Formula & Symmetry & System & Functional & Computed energy band gap [eV] & lab value \\
\hline
3R-WS$_2$ & - & under uniaxial strain of -1.6% in the [1$\bar{1}$00] direction & HSE06+D3 & 1.75 & unstrained WS2 (3R, R3m): optical gap 2.07 eV \\
orthorhombic Cd2 Te3 Zn1 & Cmc2$_1$ & - & GW (G0W0 from r2SCAN) & 1.79 & - \\
trigonal Al1 La1 O6 W1 & P312 & - & HISS & 5.34 & - \\
ScAlN2 & R-3m & +3% biaxial strain in the (0001) plane & PBEsol & 0.45 & - \\
orthorhombic Ir1 Ni1 Pt1 V1 & Pmmm & - & HSE06 & 0.00 & - \\
Li2CaMgBr4Cl2 & P1 & +1% uniaxial strain along [010] & LDA & 4.27 & - \\
Te4As3PI4 & P3m1 & +2.4% uniaxial strain along [1-100], other dimensions held & ωB97X & 4.72 & - \\
Pb2Sb2O7 & Imma & - & evGW0@r2SCAN & 3.28 & - \\
trigonal Al1 As1 Se1 Si1 & P3m1 & under uniaxial strain of +1% in the [11$\bar{2}$0] direction & r2SCAN+D3(BJ) & 1.13 & - \\
tetragonal Ba1 Cd1 Te2 & I$\bar{4}$m2 & - & HSE06 & 1.71 & - \\
tetragonal Al1 Cu1 In4 Te8 & P$\bar{4}$2m & - & r2SCAN & 0.71 & - \\
orthorhombic Ag1 Cs1 Mg1 S2 & Cmme & - & HSE06 & 3.36 & - \\